| compound | space group | case | method | remark | result |
|---|---|---|---|---|---|
| monoclinic zirconium(IV) oxide | - | La(Zr)–C(O) complex, in its lowest form at each charge | HSE06 | not checked against measurements | formation energy relative to the unstrained crystal at -1.5% hydrostatic volume strain, charge -1, Fermi energy at the valence band edge 316 meV; formation energy relative to the unstrained crystal at +1.5% hydrostatic volume strain, charge -1, Fermi energy at the valence band edge -330 meV; ΔE_form (+2% biaxial strain, (001) plane, q = -1, EF at VBM) -562 meV; formation energy change ΔE_form at the VBM for defect charge -1 (uniaxial stress ∥ [100], -1% strain) 64 meV; formation energy change ΔE_form at the VBM for defect charge -1 (uniaxial stress ∥ [100], +1% strain) -73 meV |
| CuAu-I ordered InGaAs2 | P-4m2 | S on As's site next to a vacancy of In, an ordered alloy, in its lowest form at each charge | HSE06 | the spin is unsure; not checked against measurements | ΔEf (q = 0) at a hydrostatic volume change ΔV/V0 = -1.5% -142 meV; ΔEf (q = 0) at a hydrostatic volume change ΔV/V0 = +1.5% 118 meV; strain-induced shift in formation energy under -2% in-plane biaxial strain on (001), charge state q = 0 -384 meV; strain-induced shift in formation energy under +2% in-plane biaxial strain on (001), charge state q = 0 259 meV; formation energy at -1% strain under uniaxial stress along [100] (tetragonal axes) relative to the unstrained crystal, charge state 0, energetically most favourable orientation -119 meV; formation energy at +1% strain under uniaxial stress along [100] (tetragonal axes) relative to the unstrained crystal, charge state 0, energetically most favourable orientation 39 meV |
| monoclinic HfO2 | P21/c | F on O's site next to Nb on Hf's site, in its lowest form at each charge | HSE06 | the pair may not be bound; not checked against measurements | formation energy relative to the unstrained crystal at -1.5% hydrostatic volume strain, charge +2, Fermi energy at the valence band edge -69 meV; formation energy relative to the unstrained crystal at +1.5% hydrostatic volume strain, charge +2, Fermi energy at the valence band edge 30 meV; ΔE_form (-2% biaxial strain, (001) plane, q = +2, EF at VBM) -330 meV; ΔE_form (+2% biaxial strain, (001) plane, q = +2, EF at VBM) 167 meV; formation energy change ΔE_form at the VBM for defect charge +2 (uniaxial stress ∥ [100], -1% strain) -93 meV; formation energy change ΔE_form at the VBM for defect charge +2 (uniaxial stress ∥ [100], +1% strain) 86 meV |
| α-gallium mononitride | - | S(N)–F(N) complex, in its lowest form at each charge | HSE06 | the pair may not be bound; not checked against measurements | formation energy relative to the unstrained crystal at -1.5% hydrostatic volume strain, charge +3, Fermi energy at the valence band edge 385 meV; formation energy relative to the unstrained crystal at +1.5% hydrostatic volume strain, charge +3, Fermi energy at the valence band edge -378 meV; ΔE_form (-2% biaxial strain, (001) plane, q = +3, EF at VBM) 1010 meV; ΔE_form (+2% biaxial strain, (001) plane, q = +3, EF at VBM) -594 meV; change in defect formation energy at -1% strain under uniaxial stress along [100] for charge state +3, most favorable orientation, Fermi level at the VBM 278 meV; change in defect formation energy at +1% strain under uniaxial stress along [100] for charge state +3, most favorable orientation, Fermi level at the VBM -68 meV |
| elemental silicon-I | - | Pt(Si)–In(Si) complex, in its lowest form at each charge | HSE06 | - | ΔEf (q = 0) at a hydrostatic volume change ΔV/V0 = -1.5% 95 meV; ΔEf (q = 0) at a hydrostatic volume change ΔV/V0 = +1.5% -94 meV; formation energy relative to the unstrained crystal at -2% biaxial strain in the (001) plane, most stable orientation, defect charge 0 46 meV; formation energy relative to the unstrained crystal at +2% biaxial strain in the (001) plane, most stable orientation, defect charge 0 -254 meV; formation energy at -1% strain under [110] uniaxial stress relative to the unstrained crystal, charge state 0, energetically most favourable orientation -3 meV; formation energy at +1% strain under [110] uniaxial stress relative to the unstrained crystal, charge state 0, energetically most favourable orientation -112 meV |
| wurtzite aluminium nitride | P6_3mc | v(N)–Hf(Al) complex, in its lowest form at each charge | HSE06 | not checked against measurements | formation energy relative to the unstrained crystal at -1.5% hydrostatic volume strain, charge +1, Fermi energy at the valence band edge 105 meV; formation energy relative to the unstrained crystal at +1.5% hydrostatic volume strain, charge +1, Fermi energy at the valence band edge -108 meV; ΔE_form (-2% biaxial strain, (001) plane, q = +1, EF at VBM) 170 meV; ΔE_form (+2% biaxial strain, (001) plane, q = +1, EF at VBM) -208 meV; change in defect formation energy at -1% strain under uniaxial stress along [100] for charge state +1, most favorable orientation, Fermi level at the VBM 6 meV; change in defect formation energy at +1% strain under uniaxial stress along [100] for charge state +1, most favorable orientation, Fermi level at the VBM -76 meV |
| 3C-carborundum | - | B(Si)–Al(Si) complex, in its lowest form at each charge | HSE06 | not checked against measurements | ΔEf (q = 0) at a hydrostatic volume change ΔV/V0 = -1.5% -34 meV; ΔEf (q = 0) at a hydrostatic volume change ΔV/V0 = +1.5% 23 meV; formation energy relative to the unstrained crystal at -2% biaxial strain in the (001) plane, most stable orientation, defect charge 0 -238 meV; formation energy relative to the unstrained crystal at +2% biaxial strain in the (001) plane, most stable orientation, defect charge 0 -45 meV; formation energy at -1% strain under [110] uniaxial stress relative to the unstrained crystal, charge state 0, energetically most favourable orientation -86 meV; formation energy at +1% strain under [110] uniaxial stress relative to the unstrained crystal, charge state 0, energetically most favourable orientation -21 meV |
| rhombohedral perovskite lanthanum aluminium oxide | - | v(La)–N(O) complex, in its lowest form at each charge | HSE06 | rough, as the host's stress is far from linear; the supercell may bias an open shell's anisotropy; not checked against measurements | formation energy relative to the unstrained crystal at -1.5% hydrostatic volume strain, charge -3, Fermi energy at the valence band edge 50 meV; formation energy relative to the unstrained crystal at +1.5% hydrostatic volume strain, charge -3, Fermi energy at the valence band edge -55 meV; ΔE_form (+2% biaxial strain, (001) plane, q = -3, EF at VBM) -320 meV; change in defect formation energy at -1% strain under uniaxial stress along [100] for charge state -3, most favorable orientation, Fermi level at the VBM -236 meV; change in defect formation energy at +1% strain under uniaxial stress along [100] for charge state -3, most favorable orientation, Fermi level at the VBM -107 meV |
| α-quartz SiO2 | P3221 | Ge on Si's site next to interstitial O, in its lowest form at each charge | HSE06 | the supercell may bias an open shell's anisotropy; not checked against measurements | formation energy relative to the unstrained crystal at -1.5% hydrostatic volume strain, charge -1, Fermi energy at the valence band edge 44 meV; formation energy relative to the unstrained crystal at +1.5% hydrostatic volume strain, charge -1, Fermi energy at the valence band edge -42 meV; ΔE_form (-2% biaxial strain, (001) plane, q = -1, EF at VBM) 98 meV; change in defect formation energy at -1% strain under uniaxial stress along [100] for charge state -1, most favorable orientation, Fermi level at the VBM 9 meV; change in defect formation energy at +1% strain under uniaxial stress along [100] for charge state -1, most favorable orientation, Fermi level at the VBM -48 meV |
| hafnium(IV) silicate (HfSiO4) | I4_1/amd | Y(Hf)–B(Si) complex, in its lowest form at each charge | HSE06 | the supercell may bias an open shell's anisotropy; not checked against measurements | formation energy relative to the unstrained crystal at -1.5% hydrostatic volume strain, charge -1, Fermi energy at the valence band edge 53 meV; ΔE_form (-2% biaxial strain, (001) plane, q = -1, EF at VBM) 66 meV; change in defect formation energy at -1% strain under uniaxial stress along [100] for charge state -1, most favorable orientation, Fermi level at the VBM 14 meV |